Simulation summary

Task: estimate the B3LYP-D4/C-PCM with no outer waters result for [Cu(C₂H₄NO₂)(H₂O)] dissolved in water (distorted T-shaped, singlet, ligand bound by 1 amine N and 1 carboxyl O; ligand, in any protonation state: glycinate).
Answer: d(O–H) of the most positively charged hydrogen 0.972 Å, vibrational zero-point energy 247.3 kJ/mol and coordination number of the Cu center 3

Q: What does r2SCAN give for the 12 O atoms (those within 4 Å of the defect) at an O vacancy holding one H (charge +1; as H on metal; the missing O was bonded to 1 In, 2 Ga and 1 Zn; nearest metals Ga at 1.8 Å, In at 2.0 Å, Ga at 2.5 Å, Zn at 2.6 Å and Ga at 3.7 Å) in amorphous In-Ga-Zn oxide (In:Ga:Zn = 1:2:1) (remark: not checked against measurements; a learned potential made the glass; without the cell's charged background, about 0.2 eV higher per unit of positive charge)?
A: The mean O 1s binding energy shift in the initial-state approximation, relative to the same atoms without the defect is 0.16 eV.

Task: estimate the r2SCAN+rVV10 result for the band of the N-H stretch of weakly hydrogen-bonded NH2 bonded to Hf and Si (the lower in wavenumber of 2 such; one mode per cell) at the reacting site after the step N-HfCl3* + NH3 → N-HfCl2(NH2)* + HCl (earlier: HfCl4 binds at N-H and loses Cl as HCl) on β-Si3N4(0001) with 6.0 NH2 and 6.0 NH per nm² (1.5 nm² cell) (remark: the product may have lower forms).
Answer: average length of the stretching bonds 1.022 Å, k∥ (Cartesian, interatomic, along the bond) 37.8 eV/Å² and H···Cl hydrogen-bond length 2.29 Å

Q: What does r2SCAN+rVV10 give for wurtzite Al₀.₇₅Sc₀.₂₅N alloyed with La at 16.7% of the cation sites ((0001) film, in-plane biaxial strain +2%, a single quasi-random Al₂₈Sc₁₂La₈N₄₈ configuration, best (lowest) unconstrained path found for reversing P in 48 f.u.)?
A: The transition-state volume per cation is 26.23 Å^3, the (c/a)_TS is 1.500 and the computed energy band gap (at the transition state) is 2.52 eV.

Task: estimate the r2SCAN-D4//ωB97X-D3(BJ) result for the gas-phase dissociative electron attachment e⁻ + NbI3 → NbI2⁻ + I (remark: not checked against measurements; includes a large, rough spin-orbit shift).
Answer: thermodynamic threshold (T = 0 K) 1.03 eV

Q: What does r2SCAN+rVV10 give for the reaction C5H7O2* + H2 → Hacac + H* at a full inhibitor layer of acetylacetone (enol) (bound by Hacac → C5H7O2* + ½ H2; 3.3 per nm²) on clean Mo(110) surface (surface cell area 1.54 nm²) (remark: this method missed its lab check on layers' densities and losses)?
A: The Ea from the adsorbed state is 0.68 eV, the transition-state energy relative to the separated reactants is 0.63 eV, the reaction energy before product desorption, relative to the separated reactants is 0.28 eV, the overall reaction energy, separated reactants to separated products is 1.30 eV and the desorption energy of the gaseous by-product is 1.02 eV.

Q: What does rev-vdW-DF2 on r2SCAN+rVV10 geometries give for the reaction Al-O + H2S → Al-SH + H-O of one molecule with one Al-O bond in Al₂O₃ (amorphous) (single site chosen for a low-energy TS and product: bond length 1.88 Å, Al under attack bound to 5 O, departing O bound to 3 Al with angles of 94° and 131° to that bond) (remark: barely checked against measurements; a learned potential made the glass; other bonds change too; probably about 0.2 eV too low, to judge by coupled cluster on molecules; the search is unsure in glasses with a metal; the attacked bond doesn't fully break; a higher saddle may lie on the way)?
A: The TS energy (relative to the isolated molecule and bare glass) is 0.96 eV and the ETS − E(lowest state of the molecule beside the bond) is 0.33 eV.

Task: estimate the r2SCAN result for migration of the F interstitial in titanium silicide (TiSi) (#62) (remark: not checked against measurements).
Answer: Em along [010] (no ZPE) 0.79 eV and [010] migration barrier ΔE_mig including zero-point vibrational energy (ZPVE) 0.78 eV

Task: estimate the r2SCAN on r2SCAN+rVV10 geometries result for an N atom (in C6H18N3Si; bonded to 2 C and Si; one of 3 alike) of reacted SiH(NMe2)3 (split into C6H18N3Si (on O) and H (on Ru)) on Ru(0001)-p(2×2)-O (θ = 1/4, hcp sites) (at a coverage of 0.99/nm²) (remark: other products may be lower; the hole is probably overscreened in this small cell).
Answer: net Bader charge of the core-ionized nitrogen atom, core-hole charge included -1.34 e and extra electrons in the adsorbate's Bader volumes with the core hole relative to the ground state (overestimate of charge transfer) 0.40

Q: What does LDA on r2SCAN+rVV10 geometries give for a t-Hf₀.₅Zr₀.₅O₂ (100) slab in vacuum (P42/nmc, 8 cation layers) (Miller indices referred to a 3.6 × 3.6 × 5.2 Å cell, alternating Hf and Zr planes, 2 H₂O adsorbed per 37 Å² cell on each surface) (remark: the same calculation in r2SCAN+rVV10 missed its lab check; rough, as the bare film leaves this phase)?
A: The mean H₂O uptake energy per molecule, relative to the adsorbate-free film (negative if downhill) is -1.688 eV.

Q: What does r2SCAN+rVV10 give for tetragonal (P4mm) PbZr₀.₅Ti₀.₅O₃(001) sandwiched between SrO-terminated SrNbO₃(001) electrodes under short-circuit conditions (17 cation planes thick, ending in (Zr,Ti)O2, ordered alloy, cubic perovskite SrNbO3 strained to fit the film, abrupt single-domain model, planes counted from the interface that the polarization points away from) (remark: not checked against measurements)?
A: The electronic density of states D(EF) in cation layer 1 is 0.0041 per eV per cation, the electronic density of states D(EF) in cation layer 2 is 9.8e-05 per eV per cation, the electronic density of states D(EF) in cation layer 3 is 7.7e-05 per eV per cation, the electronic density of states D(EF) in cation layer 4 is 3.8e-05 per eV per cation, the electronic density of states D(EF) in cation layer 5 is 0.00014 per eV per cation and the electronic density of states D(EF) in cation layer 6 is 0.00031 per eV per cation.

Q: What does LAK on r2SCAN geometries give for an O atom (bonded to 1 In and 3 Zn at 1.92 to 2.14 Å) in amorphous mixed oxide of indium, gallium and zinc in the atomic proportions 3:1:1 (melt-quench model no. 1, without defects) (remark: such values missed their lab check; a learned potential made the glass)?
A: The ¹⁷O QCC (C_Q) is 0.87 MHz.

Q: What does r2SCAN with half a core hole give for an O atom (neighbours Ga at 1.87 Å (which has 4 O), Zn at 2.07 Å (4 O), Zn at 2.07 Å (4 O), In at 2.24 Å (5 O)) in amorphous mixed oxide of indium, gallium and zinc in the atomic proportions 1:3:6 (defect-free, melt-quenched sample 3, broadened by 1 eV, energy scale aligned to the experimental peak of ZnO) (remark: such values missed their lab check; a learned potential made the glass)?
A: The O K-edge XANES onset energy at σ = 0.25 Mb is 532.04 eV, the O K-edge XAS centroid (528–548 eV) is 538.95 eV, the location of the 1st of 3 maxima in the O K-edge absorption cross-section is 534.7 eV, the O K-edge photoabsorption peak location (no. 2 of 3) is 537.5 eV and the O K-edge photoabsorption peak location (no. 3 of 3) is 543.8 eV.

Q: What does ωB97M-V//ωB97X-D3(BJ) give for the gas-phase fragmentation [Sc(NH₂)]⁻ → [NH₂]⁻ + Sc (remark: not checked against measurements)?
A: The D(0 K) is 3.34 eV.

Task: estimate the rev-vdW-DF2 result for Ga in place of one Ta atom 3.3 Å below the Si-terminated TaSi2(10-12) surface.
Answer: vertical position of Ga above the clean surface's outermost atoms -3.22 Å, displacement Δr of Ga from its nominal lattice site 0.45 Å, nearest-neighbor Ga–Si distance 2.53 Å, nearest-neighbor Ga–Ta distance 2.89 Å, Ga Bader charge 0.19 e and maximum atomic displacement d_max in the host 0.25 Å

Task: estimate the ωB97X-D3(BJ) result for the transition state of the gas-phase oxidative addition Ir(acac)(cod) + H2O → IrH(acac)(cod)(OH) (singlet path; acac: acetylacetonate, cod: 1,5-cyclooctadiene).
Answer: absolute value of the imaginary frequency 1248 cm^-1 and Hirshfeld charge of the first reactant fragment 0.12 e